Na2PbHf2Te6 (space group C2/m) was studied in r2SCAN+rVV10, where its ΔE_hull equals 18 meV/atom, its cohesive energy E_c equals 4.00 eV atom⁻¹, its ρ equals 6.54 g/cm^3 and its heat of formation with spin-orbit effects included equals -0.910 eV atom⁻¹. Within r2SCAN, Ta2Ni7 (space group C2/m) is found to have a wavelength of the dip in R(λ) of 530 nm and a minimum reflectance of the dip of 57 %. K5UO5 (space group C2/m) was studied in r2SCAN+U shifted to the HSE06 gap, where its n_b(589 nm) equals 1.75, its refractive index along the a axis at 589 nm equals 1.78 and its n(589 nm, E ⊥ ab) equals 1.80. trinickel diarsenide (Ni3As2) (space group C2/m) was studied in r2SCAN, where its formation energy per atom equals -0.2 eV atom⁻¹. RbMnBeAs2 (space group I-4m2) was studied in HSE06, where its computed band-gap energy equals 0.0 eV. Within r2SCAN, Er2CoGe2 (space group C2/m) (remark: metallic, and in good metals electrons carry most of the heat) is found to have a bulk modulus divided by modulus of rigidity of 1.57, a longitudinal sound velocity of 4.38 km/s, a transverse sound velocity of 2.57 km/s, an average elastic wave velocity v_m of 2.85 km/s, a Debye temperature of 317 K and a minimum lattice thermal conductivity of 0.74 W m-1 K-1. HfIr2 (space group C2/m) was studied in r2SCAN, where its CIELAB lightness equals 77, its CIE a* equals 0.00, its b* equals -2 and its CIELAB chroma equals 2. MgMnAs2O7 (space group P21/c) was studied in r2SCAN+U, where its ΔE_hull equals 0.0 meV/atom and its ρ equals 4.21 g/cm^3.